Computed values

Calculations on SbNbO$_4$ (#2) (on the lattice of AsNbO4) with r2SCAN (remark: without LO-TO splitting) yield a highest-frequency Γ mode without LO–TO splitting of 917 1/cm.
With PBE+D3(BJ), we obtain for TaAlF$_5$ (#71) (+1.5% biaxial strain in the (001) plane) a maximum first-shell bond length around aluminum of 1.852 Å and a strain perpendicular to the (001) plane of -0.350 %.